Calculated properties

| Formula | Space group | Functional | Result |
|---|---|---|---|
| Ni3 Pd1 | I4/mmm | r2SCAN with spin–orbit coupling | orbital contribution to the Pd magnetic moment with spins oriented along the c axis 0.028 μB; m_orb(Pd) for M ∥ a 0.029 μB |
| Fe1 Rh3 | I4/mmm | r2SCAN with spin–orbit coupling | orbital contribution to the Fe magnetic moment with spins oriented along the c axis 0.056 μB; m_orb(Fe) for M ∥ a 0.058 μB |
| Mn3 Pd12 Rh1 | P4/mmm | r2SCAN with spin–orbit coupling | orbital contribution to the Rh magnetic moment with spins oriented along the c axis 0.113 μB; m_orb(Rh) for M ∥ a 0.138 μB |
| LiTlMnCl6 | P312 | r2SCAN with spin–orbit coupling | orbital contribution to the Mn magnetic moment with spins oriented along the c axis 0.004 μB; orbital magnetic moment of manganese with spins along [1 −1 0] 0.004 μB |